DFT results

- monoclinic magnesium zinc selenide (Mg3ZnSe4) in Cm: PBE density 3.613 g cm⁻³, average nearest-neighbour interatomic distance 2.540 angstrom, a-axis lattice constant 15.47 angstrom, cell length b 4.200 angstrom, lattice parameter c 7.282 angstrom, cell angle beta (conventional cell) 118.0 degrees
- orthorhombic titanium niobium silicide (TiNbSi2) in Pmm2: PBEsol density 5.513 g cm⁻³, average nearest-neighbour interatomic distance 2.587 angstrom, a-axis lattice constant 3.526 angstrom, cell length b 3.772 angstrom, lattice parameter c 4.461 angstrom, average nearest-neighbor distance at the 12-coordinate Nb site 2.785 angstrom
- trigonal lanthanum europium oxide (LaEuO3) in P3m1: PBEsol density 7.491 g cm⁻³, average nearest-neighbour interatomic distance 2.368 angstrom, a-axis lattice constant 3.827 angstrom, lattice parameter c 5.923 angstrom, average nearest-neighbor distance at the 4-coordinate Eu site 2.292 angstrom
- InGa3As4 in P3m1: PBE density 5.144 g cm⁻³, average nearest-neighbour interatomic distance 2.513 angstrom, a-axis lattice constant 4.127 angstrom, lattice parameter c 13.65 angstrom, average nearest-neighbor distance at the 4-coordinate As site 2.539 angstrom
- cubic intermetallic Au2Pb in Fd-3m, (001) plane strained biaxially by +1%: PBEsol density 15.76 g cm⁻³, average nearest-neighbour interatomic distance 2.963 angstrom, shortest Au–X distance (X in the first shell) 2.809 angstrom, d_max from Au to its first coordination shell 2.839 angstrom, out-of-plane strain normal to (001) -1.183 %
- cubic praseodymium iron sulfide (PrFeS3) in Pm-3m: PBEsol density 5.411 g cm⁻³, average nearest-neighbour interatomic distance 2.425 angstrom, a-axis lattice constant 4.480 angstrom, average nearest-neighbor distance at the 12-coordinate Pr site 3.168 angstrom
- trigonal gallium yttrium nitride (GaY2N3) in P3m1: PBEsol density 5.119 g cm⁻³, average nearest-neighbour interatomic distance 2.096 angstrom, a-axis lattice constant 3.659 angstrom, lattice parameter c 16.20 angstrom, average nearest-neighbor distance at the 4-coordinate Y site 2.221 angstrom
- cubic strontium hafnium molybdenum oxide (SrHfMoO6) in F-43m: PBE density 5.970 g cm⁻³, average nearest-neighbour interatomic distance 2.040 angstrom, a-axis lattice constant 7.987 angstrom, average nearest-neighbor distance at the 12-coordinate Sr site 2.825 angstrom
- Ga5Al3N8 in Cm, Cm order with 50% unlike pairs: PBE density 4.960 g cm⁻³, average nearest-neighbour interatomic distance 1.923 angstrom, a-axis lattice constant 11.03 angstrom, cell length b 6.366 angstrom, lattice parameter c 5.166 angstrom, cell angle beta (conventional cell) 90.04 degrees
- cubic intermetallic TiMoCo4 in F-43m: PBEsol density 9.046 g cm⁻³, average nearest-neighbour interatomic distance 2.436 angstrom, a-axis lattice constant 6.532 angstrom, average nearest-neighbor distance at the 16-coordinate Mo site 2.739 angstrom
- Ca2ZrGeO6 in Amm2: PBEsol density 4.424 g cm⁻³, average nearest-neighbour interatomic distance 1.960 angstrom, a-axis lattice constant 7.570 angstrom, cell length b 5.674 angstrom, lattice parameter c 5.942 angstrom, average nearest-neighbor distance at the 5-coordinate Ca site 2.444 angstrom
- B2 cobalt aluminide in Pm-3m: PBE density 6.118 g cm⁻³, average nearest-neighbour interatomic distance 2.474 angstrom, a-axis lattice constant 2.857 angstrom, average nearest-neighbor distance at the 8-coordinate Al site 2.474 angstrom; vs experimental value: density 6.14 g/cm³ (B2, from lattice parameters), a = 2.862 Å (CsCl type)
- cubic ZrO2 in Fm-3m: PBE density 6.163 g cm⁻³, average nearest-neighbour interatomic distance 2.209 angstrom, a-axis lattice constant 5.102 angstrom, shortest interatomic distance involving Zr 2.209 angstrom; vs experimental value: density 6.09 g/cm³ (cubic fluorite), a = 5.1 Å (fluorite)
- B3As2Sb in Cc: PBE density 5.481 g cm⁻³, average nearest-neighbour interatomic distance 2.112 angstrom, a-axis lattice constant 6.087 angstrom, cell length b 10.55 angstrom, lattice parameter c 6.079 angstrom, cell angle beta (conventional cell) 109.3 degrees
- LiBiO3 in R-3c: PBEsol density 7.337 g cm⁻³, average nearest-neighbour interatomic distance 1.948 angstrom, a-axis lattice constant 5.395 angstrom, lattice parameter c 14.22 angstrom, average nearest-neighbor distance at the 6-coordinate Bi site 2.110 angstrom
- trigonal intermetallic Fe3Co2Mn in P-3m1: PBEsol density 8.525 g cm⁻³, average nearest-neighbour interatomic distance 2.426 angstrom, a-axis lattice constant 3.969 angstrom, lattice parameter c 4.860 angstrom, average nearest-neighbor distance at the 14-coordinate Mn site 2.591 angstrom